compound; space group; case; functional; lowest zone-center optical phonon frequency (negative if imaginary) [cm⁻¹]
Nb₂PtSi₂; Immm; -; HSE06; 109.7
L10 CoPt; P4/mmm; +1.2% uniaxial strain along [110]; BEEF-vdW; 143.6